- MgCd3Zn2Te5S (Cm): HSE06 volume 31.0 A^3/atom
- AlMnSi (#107): PBEsol volume 11.9 A^3/atom